- amorphous phase of In-Ga-Zn-O with 2:1:3 cation stoichiometry, O atom (bonded to 3 Zn; 3.56 Å from the defect) at interstitial H (charge +1; as a hydroxyl; nearest metals Zn at 2.2 Å, Zn at 2.4 Å, Zn at 2.4 Å, Zn at 2.5 Å and Zn at 3.2 Å): LAK on r²SCAN geometries (remark: such values missed their lab check; a learned potential made the glass; includes a lasting rearrangement of the glass) quadrupole coupling C_Q of ¹⁷O 4.39 MHz
- Ga-Zn-O in the amorphous phase (Ga:Zn at. ratio 2:1), O atom (neighbours Ga at 1.81 Å (which has 4 O), Ga at 1.91 Å (5 O), Zn at 1.93 Å (4 O); 3.1 Å from the defect) at interstitial H (charge -1; as H on metal; nearest metals Ga at 1.6 Å, Zn at 1.8 Å, Zn at 3.0 Å, Ga at 3.4 Å and Ga at 3.4 Å): r2SCAN (remark: such values missed their lab check; a learned potential made the glass; usually not the lowest form at this charge) quadrupole coupling C_Q of ¹⁷O 5.56 MHz, field-gradient asymmetry η 0.53
- amorphous phase of In-Ga-Zn-O with 3:2:1 cation stoichiometry, O atom (bonded to 2 In and 2 Ga; 3.62 Å from the defect) at interstitial H (charge -1; as a hydroxyl; nearest metals Ga at 2.5 Å, In at 2.7 Å, In at 2.9 Å, In at 2.9 Å and In at 3.0 Å): LAK on r²SCAN geometries (remark: such values missed their lab check; a learned potential made the glass; it may ionize in a larger cell; metals trap two of the electrons, and in HSE06 such forms are almost never as stable as charge +1; includes a lasting rearrangement of the glass) quadrupole coupling C_Q of ¹⁷O 2.15 MHz
- In-Zn-O in the amorphous phase (In:Zn at. ratio 1:5), O atom (bonded to 1 In and 3 Zn; 2.65 Å from the defect) at an O vacancy holding one H (charge -1; as H on metal; the missing O was bonded to 1 In and 3 Zn; nearest metals Zn at 1.6 Å, Zn at 1.9 Å, In at 2.1 Å, Zn at 2.5 Å and Zn at 3.1 Å): HSE06 on r²SCAN geometries (remark: such values missed their lab check; a learned potential made the glass; it may ionize in a larger cell; metals trap two of the electrons, and in HSE06 such forms are almost never as stable as charge +1) quadrupole coupling C_Q of ¹⁷O -2.83 MHz
- Ga-Zn-O in the amorphous phase (Ga:Zn at. ratio 1:1), O atom (of a hydroxyl; neighbours Zn at 1.96 Å (which has 4 O), Zn at 2.04 Å (4 O), Zn at 2.12 Å (4 O); H at 0.979 Å; 0.98 Å from the defect) at interstitial H (charge +1; as a hydroxyl; nearest metals Zn at 2.4 Å, Zn at 2.4 Å, Zn at 2.6 Å, Ga at 2.7 Å and Zn at 2.7 Å): LAK on r²SCAN geometries (remark: such values missed their lab check; a learned potential made the glass; includes a lasting rearrangement of the glass) quadrupole coupling C_Q of ¹⁷O -5.58 MHz, field-gradient asymmetry η 0.79
- In-Ga-O in the amorphous phase (In:Ga at. ratio 2:1), O atom (bonded to 2 In and 2 Ga at 1.97 to 2.38 Å), quenched structure 8, no defects: r2SCAN (remark: such values missed their lab check; a learned potential made the glass) quadrupole coupling C_Q of ¹⁷O 3.16 MHz, field-gradient asymmetry η 0.63
- amorphous phase of In-Ga-Zn-O with 1:3:2 cation stoichiometry, O atom (bonded to 1 Ga and 2 Zn; 1.63 Å from the defect) at interstitial H (charge +1; as a hydroxyl; nearest metals Ga at 2.3 Å, Zn at 2.4 Å, Zn at 2.5 Å, Zn at 2.7 Å and Ga at 2.9 Å): LAK on r²SCAN geometries (remark: such values missed their lab check; a learned potential made the glass; includes a lasting rearrangement of the glass) quadrupole coupling C_Q of ¹⁷O 3.84 MHz
- In-Ga-O in the amorphous phase (In:Ga at. ratio 1:5), O atom (bonded to 3 Ga at 1.88 to 1.92 Å), quenched structure 4, no defects: HSE06 on r²SCAN geometries (remark: such values missed their lab check; a learned potential made the glass) quadrupole coupling C_Q of ¹⁷O 5.65 MHz
- In-Zn-O in the amorphous phase (In:Zn at. ratio 1:1), O atom (bonded to 4 In; 3.69 Å from the defect) at an O vacancy holding two H (charge +2; as one H on metal and a hydroxyl; the missing O was bonded to 2 In and 2 Zn; nearest metals Zn at 1.9 Å, In at 2.1 Å, Zn at 2.6 Å, In at 3.0 Å and In at 3.6 Å): r2SCAN (remark: such values missed their lab check; a learned potential made the glass) quadrupole coupling C_Q of ¹⁷O -2.50 MHz, field-gradient asymmetry η 0.82
- amorphous phase of In-Ga-Zn-O with 4:1:1 cation stoichiometry, O atom (bonded to 2 In and 2 Zn at 2.02 to 2.26 Å), quenched structure 7, no defects: r2SCAN (remark: such values missed their lab check; a learned potential made the glass) quadrupole coupling C_Q of ¹⁷O 3.07 MHz, field-gradient asymmetry η 0.28
- In-Ga-O in the amorphous phase (In:Ga at. ratio 1:1), O atom (bonded to 1 In and 2 Ga; to 2 In and 2 Ga without the defect; 1.93 Å from the defect) at an O vacancy (charge +2; the missing O was bonded to 3 In and 1 Ga; nearest metals In at 2.4 Å, In at 2.4 Å, Ga at 2.5 Å, In at 2.6 Å and Ga at 3.1 Å): HSE06 on r²SCAN geometries (remark: such values missed their lab check; a learned potential made the glass; includes a lasting rearrangement of the glass) quadrupole coupling C_Q of ¹⁷O 4.82 MHz
- amorphous phase of In-Ga-Zn-O with 2:1:1 cation stoichiometry, O atom (bonded to 2 In and 2 Zn at 1.99 to 2.21 Å), quenched structure 8, no defects: r2SCAN (remark: such values missed their lab check; a learned potential made the glass) quadrupole coupling C_Q of ¹⁷O -2.23 MHz, field-gradient asymmetry η 0.72
- In-Zn-O in the amorphous phase (In:Zn at. ratio 1:2), O atom (neighbours Zn at 1.95 Å (which has 4 O), In at 2.06 Å (5 O), In at 2.13 Å (4 O); 2.65 Å from the defect) at an O vacancy holding two H (charge 0; as two H on metals; the missing O was bonded to 2 In and 2 Zn; nearest metals Zn at 1.9 Å, In at 2.4 Å, Zn at 2.6 Å, In at 2.8 Å and Zn at 3.0 Å): HSE06 on r²SCAN geometries (remark: such values missed their lab check; a learned potential made the glass; the sign means little, as η is near 1) quadrupole coupling C_Q of ¹⁷O 3.76 MHz, field-gradient asymmetry η 0.93
- a-Ga₂O₃, O atom (bonded to 3 Ga at 1.86 to 1.96 Å), quenched structure 7, no defects: r2SCAN (remark: such values missed their lab check; a learned potential made the glass) quadrupole coupling C_Q of ¹⁷O 5.07 MHz, field-gradient asymmetry η 0.35
- Ga-Zn-O in the amorphous phase (Ga:Zn at. ratio 1:5), O atom (of a hydroxyl; neighbours Zn at 1.98 Å (which has 4 O), Zn at 2.02 Å (4 O), Zn at 2.03 Å (4 O); H at 1.008 Å; 1.01 Å from the defect) at interstitial H (charge +1; as a hydroxyl; nearest metals Zn at 2.4 Å, Zn at 2.5 Å, Zn at 2.5 Å, Zn at 2.6 Å and Zn at 2.6 Å): LAK on r²SCAN geometries (remark: such values missed their lab check; a learned potential made the glass) quadrupole coupling C_Q of ¹⁷O -4.37 MHz, field-gradient asymmetry η 0.68
- amorphous In-Ga oxide (In:Ga = 1:2), O atom (bonded to 3 Ga at 1.87 to 1.90 Å), defect-free, quenched sample 6: r2SCAN (remark: such values missed their lab check; a learned potential made the glass) quadrupole coupling C_Q of ¹⁷O 6.90 MHz, field-gradient asymmetry η 0.22
- amorphous phase of In-Ga-Zn-O with 1:2:1 cation stoichiometry, O atom (bonded to 2 Ga and 1 Zn; 3.48 Å from the defect) at an O vacancy with one H 3.3 Å away (charge -1; as H on metal; the missing O was bonded to 2 Ga and 1 Zn; the metals nearest to the vacant site are In at 1.5 Å, Ga at 1.8 Å, Zn at 2.1 Å, In at 3.2 Å and Ga at 3.3 Å): HSE06 on r²SCAN geometries (remark: such values missed their lab check; a learned potential made the glass; metals trap two of the electrons, and in HSE06 such forms are almost never as stable as charge +1) quadrupole coupling C_Q of ¹⁷O 5.56 MHz
- amorphous In-Ga-Zn oxide (In:Ga:Zn = 2:1:2), O atom (bonded to 1 In, 1 Ga and 2 Zn at 1.90 to 2.46 Å), defect-free, quenched sample 7: r2SCAN (remark: such values missed their lab check; a learned potential made the glass) quadrupole coupling C_Q of ¹⁷O 4.59 MHz, field-gradient asymmetry η 0.22
- In-Zn-O in the amorphous phase (In:Zn at. ratio 2:1), O atom (bonded to 2 In and 1 Zn at 1.99 to 2.09 Å), quenched structure 7, no defects: r2SCAN (remark: such values missed their lab check; a learned potential made the glass) quadrupole coupling C_Q of ¹⁷O -2.93 MHz, field-gradient asymmetry η 0.72
- amorphous InGaZnO4 of low density (5.53 g/cm³), O atom (bonded to 1 In, 1 Ga and 1 Zn; 2.65 Å from the defect) at two interstitial H from a split H2 (charge 0; as one H on metal and a hydroxyl; the metals nearest to either H are Zn at 1.6 Å, Ga at 2.4 Å, Zn at 2.5 Å, Ga at 2.6 Å and Zn at 2.7 Å): LAK on r²SCAN geometries (remark: such values missed their lab check; a learned potential made the glass) quadrupole coupling C_Q of ¹⁷O -4.09 MHz
- In-Zn-O in the amorphous phase (In:Zn at. ratio 1:3), O atom (bonded to 1 In and 3 Zn at 2.01 to 2.13 Å), quenched structure 5, no defects: r2SCAN (remark: such values missed their lab check; a learned potential made the glass; the sign means little, as η is near 1) quadrupole coupling C_Q of ¹⁷O 1.30 MHz, field-gradient asymmetry η 0.95
- amorphous Ga-Zn oxide (Ga:Zn = 5:1), O atom (bonded to 2 Ga and 2 Zn at 1.84 to 2.22 Å), defect-free, quenched sample 3: HSE06 on r²SCAN geometries (remark: such values missed their lab check; a learned potential made the glass; the sign means little, as η is near 1) quadrupole coupling C_Q of ¹⁷O 3.82 MHz
- amorphous In-Ga-Zn oxide (In:Ga:Zn = 1:3:6), O atom (bonded to 3 In and 1 Zn; 3.78 Å from the defect) at an O vacancy holding one H (charge -1; as H on metal; the missing O was bonded to 1 Ga and 3 Zn; nearest metals Zn at 1.5 Å, Ga at 1.7 Å, Zn at 2.0 Å, Zn at 2.3 Å and Ga at 3.4 Å): r2SCAN (remark: such values missed their lab check; a learned potential made the glass; metals trap two of the electrons, and in HSE06 such forms are almost never as stable as charge +1) quadrupole coupling C_Q of ¹⁷O 3.94 MHz, field-gradient asymmetry η 0.48
- amorphous In-Ga-Zn oxide (In:Ga:Zn = 5:1:3), O atom (bonded to 1 In, 1 Ga and 2 Zn; 3.12 Å from the defect) at interstitial H (charge +1; as a hydroxyl; nearest metals Zn at 2.4 Å, Ga at 2.4 Å, In at 2.4 Å, In at 2.5 Å and Zn at 2.6 Å): LAK on r²SCAN geometries (remark: such values missed their lab check; a learned potential made the glass) quadrupole coupling C_Q of ¹⁷O 2.16 MHz
- amorphous phase of In-Ga-Zn-O with 5:1:6 cation stoichiometry, O atom (bonded to 1 Ga and 2 Zn; 3.28 Å from the defect) at an O vacancy (charge 0; the missing O was bonded to 1 In and 3 Zn; nearest metals In at 1.8 Å, Zn at 1.9 Å, Zn at 2.1 Å, Zn at 2.7 Å and Zn at 3.7 Å): r2SCAN (remark: such values missed their lab check; a learned potential made the glass) quadrupole coupling C_Q of ¹⁷O 4.95 MHz, field-gradient asymmetry η 0.27
- amorphous In-Ga-Zn oxide (In:Ga:Zn = 3:1:1), O atom (bonded to 1 In and 2 Ga; 2.86 Å from the defect) at an O vacancy (charge +2; the missing O was bonded to 2 In, 1 Ga and 1 Zn; nearest metals Zn at 2.3 Å, In at 2.5 Å, In at 2.7 Å, Ga at 2.9 Å and In at 3.1 Å): HSE06 on r²SCAN geometries (remark: such values missed their lab check; a learned potential made the glass) quadrupole coupling C_Q of ¹⁷O 5.51 MHz
- a-In₂O₃, O atom (neighbours In at 2.15 Å (which has 6 O), In at 2.17 Å (4 O), In at 2.18 Å (6 O), In at 2.24 Å (5 O); 2.6 Å from the defect) at an O vacancy with one H 2.1 Å away (charge -1; as H on metal; the missing O was bonded to 3 In; the metals nearest to the vacant site are In at 1.6 Å, In at 1.8 Å, In at 2.1 Å, In at 3.6 Å and In at 3.8 Å): HSE06 on r²SCAN geometries (remark: such values missed their lab check; a learned potential made the glass; it may ionize in a larger cell; metals trap two of the electrons, and in HSE06 such forms are almost never as stable as charge +1) quadrupole coupling C_Q of ¹⁷O 2.17 MHz, field-gradient asymmetry η 0.73
- amorphous In-Ga-Zn oxide (In:Ga:Zn = 1:4:1), O atom (bonded to 1 In and 2 Ga at 1.85 to 2.09 Å), defect-free, quenched sample 3: HSE06 on r²SCAN geometries (remark: such values missed their lab check; a learned potential made the glass) quadrupole coupling C_Q of ¹⁷O 5.83 MHz
- amorphous phase of In-Ga-Zn-O with 2:3:1 cation stoichiometry, O atom (bonded to 3 Ga; 2.72 Å from the defect) at interstitial H (charge +1; as a hydroxyl; nearest metals Ga at 2.3 Å, Ga at 2.5 Å, Ga at 2.5 Å, Ga at 2.9 Å and Zn at 3.0 Å): LAK on r²SCAN geometries (remark: such values missed their lab check; a learned potential made the glass; includes a lasting rearrangement of the glass) quadrupole coupling C_Q of ¹⁷O 5.85 MHz
- In-Ga-O in the amorphous phase (In:Ga at. ratio 3:1), O atom (bonded to 3 In; 3.94 Å from the defect) at an O vacancy (charge +2; the missing O was bonded to 2 In and 1 Ga; nearest metals Ga at 2.3 Å, In at 2.5 Å, In at 2.5 Å, Ga at 2.6 Å and In at 2.9 Å): r2SCAN (remark: such values missed their lab check; a learned potential made the glass) quadrupole coupling C_Q of ¹⁷O 2.82 MHz, field-gradient asymmetry η 0.81
- amorphous Ga-Zn oxide (Ga:Zn = 1:2), O atom (bonded to 2 Ga and 1 Zn; 2.76 Å from the defect) at an O vacancy (charge +2; the missing O was bonded to 1 Ga and 3 Zn; nearest metals Ga at 1.8 Å, Zn at 2.2 Å, Zn at 2.3 Å, Zn at 2.3 Å and Zn at 3.1 Å): LAK on r²SCAN geometries (remark: such values missed their lab check; a learned potential made the glass) quadrupole coupling C_Q of ¹⁷O 4.43 MHz
- amorphous phase of In-Ga-Zn-O with 1:1:4 cation stoichiometry, O atom (bonded to 2 In and 2 Zn; 2.57 Å from the defect) at interstitial H (charge -1; as H on metal; nearest metals Zn at 1.9 Å, In at 1.9 Å, Zn at 2.2 Å, Zn at 2.5 Å and Zn at 3.2 Å): HSE06 on r²SCAN geometries (remark: such values missed their lab check; a learned potential made the glass; usually not the lowest form at this charge; includes a lasting rearrangement of the glass; the sign means little, as η is near 1) quadrupole coupling C_Q of ¹⁷O 1.92 MHz